When cubic lead(II) metasilicate (Pm-3m) is calculated with DFT-LDA, the Voigt–Reuss–Hill shear modulus is 139.9 GPa, the Young's modulus E in the Hill approximation is 350.6 GPa, the second-order elastic constant C11 is 332.0 GPa, the second-order elastic constant C12 is 188.8 GPa and the second-order elastic constant C44 is 218.7 GPa. In the lab, PbSiO3 (amorphous) shows a Young's modulus of 44.08 GPa.
We ran PET-MAD-S 1.6 (machine-learned potential) on trigonal Hg1 In1 Pt1 (P3m1) (P3m1 order with 67% unlike pairs) and found that its Voigt–Reuss–Hill shear modulus is 13.82 GPa, its Young's modulus E in the Hill approximation is 39.51 GPa, its second-order elastic constant C11 is 109.9 GPa, its second-order elastic constant C12 is 82.59 GPa, its second-order elastic constant C13 is 85.52 GPa and its second-order elastic constant C33 is 114.1 GPa.
When hexagonal Ge1 Mn3 Ni3 P2 (P-6) is calculated with SevenNet-l3i5 (machine-learned potential), the Voigt–Reuss–Hill shear modulus is 59.92 GPa, the Young's modulus E in the Hill approximation is 160.7 GPa, the second-order elastic constant C11 is 239.3 GPa, the second-order elastic constant C12 is 128.3 GPa, the second-order elastic constant C13 is 136.7 GPa and the second-order elastic constant C33 is 236.2 GPa.
When trigonal Li1 Nb1 S2 (P3m1) is calculated with SevenNet-0 (machine-learned potential), the Voigt–Reuss–Hill shear modulus is 23.70 GPa, the Young's modulus E in the Hill approximation is 63.83 GPa, the highest zone-center phonon frequency of the computed cell is 379.3 1/cm, the energy relative to the P63/mmc ordering is 176.4 meV per atom, the νH is 0.347 and the longitudinal wave speed cL in a polycrystal is 4.909 km/s.
When trigonal Al1 Cu2 In1 O4 (P-3m1) is calculated with SevenNet-l3i5+D3(BJ) (machine-learned potential), the Voigt–Reuss–Hill shear modulus is 48.61 GPa, the Young's modulus E in the Hill approximation is 131.7 GPa, the second-order elastic constant C11 is 195.8 GPa, the second-order elastic constant C12 is 91.92 GPa, the second-order elastic constant C13 is 103.6 GPa and the second-order elastic constant C33 is 471.7 GPa.
When tetragonal Hg1 Mg2 O4 Zn1 (I4mm) is calculated with MACE-MPA-0 (machine-learned potential), the Voigt–Reuss–Hill shear modulus is 45.75 GPa, the Young's modulus E in the Hill approximation is 122.0 GPa, the highest zone-center phonon frequency of the computed cell is 528.3 1/cm and the total energy with respect to the P4mm configuration with 29% unlike-atom pairs is -3.455 meV per atom.
When triclinic As1 Nb2 P1 (P1) is calculated with PET-MAD-S 1.6 (machine-learned potential), the Voigt–Reuss–Hill shear modulus is 93.51 GPa, the Young's modulus E in the Hill approximation is 235.3 GPa, the highest zone-center phonon frequency of the computed cell is 384.7 1/cm, the energy relative to the Cc ordering is 2.654 meV per atom, the νH is 0.258 and the longitudinal wave speed cL in a polycrystal is 6.301 km/s.
We ran Stillinger-Weber (force field) on rhombohedral Se1 Te3 Zn4 (R3m) and found that its Voigt–Reuss–Hill shear modulus is 25.80 GPa, its Young's modulus E in the Hill approximation is 68.27 GPa, its second-order elastic constant C11 is 103.1 GPa, its second-order elastic constant C12 is 49.37 GPa, its second-order elastic constant C13 is 43.04 GPa and its second-order elastic constant C33 is 101.3 GPa.
We ran MACE-MPA-0 (machine-learned potential) on trigonal Al1 Cu2 O4 Sc1 (P-3m1) and found that its Voigt–Reuss–Hill shear modulus is 49.47 GPa, its Young's modulus E in the Hill approximation is 132.3 GPa, its second-order elastic constant C11 is 196.4 GPa, its second-order elastic constant C12 is 74.97 GPa, its second-order elastic constant C13 is 87.52 GPa and its second-order elastic constant C33 is 387.3 GPa.
When trigonal Cu1 Sc1 Te2 (P3m1) is calculated with DFT (PBE), the Voigt–Reuss–Hill shear modulus is 23.16 GPa, the Young's modulus E in the Hill approximation is 60.91 GPa, the second-order elastic constant C11 is 90.92 GPa, the second-order elastic constant C12 is 40.69 GPa and the second-order elastic constant C13 is 36.90 GPa.
We ran PET-OMat-S (machine-learned potential) on tetragonal Pd1 Ru1 Si2 Zr1 (I-4m2) and found that its Voigt–Reuss–Hill shear modulus is 83.78 GPa, its Young's modulus E in the Hill approximation is 216.6 GPa, its second-order elastic constant C11 is 267.9 GPa, its second-order elastic constant C12 is 145.1 GPa, its second-order elastic constant C13 is 105.8 GPa and its second-order elastic constant C33 is 316.9 GPa.
When tetragonal Fe1 Mn4 Ni5 (P4/mmm) is calculated with PET-OMat-S (machine-learned potential), the Voigt–Reuss–Hill shear modulus is 48.09 GPa, the Young's modulus E in the Hill approximation is 130.3 GPa, the second-order elastic constant C11 is 201.6 GPa, the second-order elastic constant C12 is 92.72 GPa, the second-order elastic constant C13 is 155.8 GPa and the second-order elastic constant C33 is 189.2 GPa.